{"compound": "Cu2O", "space_group": "Pn-3m", "system": "N on O's site next to N on O's site, charge -1, D2d symmetry", "method": "RPBE at r2SCAN's lattice", "mean distance from N to 4 Cu neighbours (for the other of the defect's two N) [Å]": 1.801, "mean distance from N to 4 Cu neighbours (for one of the defect's two N) [Å]": 1.801}